Within GGA-PBEsol, the Ni vacancy on Al-terminated CsCl-type NiAl(100) (ideal cut, lowest-energy termination) (remark: the same calculation in r2SCAN missed its lab check on pure metals' adatoms; this ideal face wouldn't be stable in equilibrium) is found to have a migration activation energy of 1.10 eV and a ΔEf + ΔEm for diffusive transport, stoichiometric crystal at 300 °C of 1.52 eV. the gas-phase reaction GeH3Me → GeH3 + Me was studied in a collision-limit estimate on CCSD(T)//PBE0-D3(BJ) (remark: not checked against measurements), where its upper limit of log10 k∞ (k∞ in s⁻¹) at 200 °C equals -18.0, its upper limit of log10 k∞ (k∞ in s⁻¹) at 300 °C equals -11.7 and its upper limit of log10 k∞ (k∞ in s⁻¹) at 400 °C equals -7.2. The V_O defect in α-alumina [R-3c] (charge -1, spin 1/2, about C1 symmetry, nucleus: O with 4 Al at 1.84 to 2.04 Å, 2.04 Å from the atom with the most spin) was studied in HSE (remark: this charge is never the stable one), where its l = 1 component of the spin population in the atom's PAW sphere equals 0.025 electrons. Within LAK on r²SCAN geometries, an O atom (bonded to 3 In; 2.94 Å from the defect) at an O vacancy holding two H (charge 0; as two H on metals; the missing O was bonded to 3 In and 1 Ga; nearest metals Ga at 1.9 Å, In at 2.3 Å, In at 2.4 Å, In at 2.8 Å and In at 3.6 Å) in a-InGaZnO4 (low density, 5.53 g/cc) (remark: such values missed their lab check; a learned potential made the glass; includes a lasting rearrangement of the glass) is found to have a ¹⁷O quadrupolar coupling constant C_Q of 5.11 MHz.